Al3NiPtRu (P4mm, #99) | r2SCAN-L | volume 13 Å³ per atom
ZnHgSeTe (R3m, #160) | PBEsol | energy of formation -0.3 eV per atom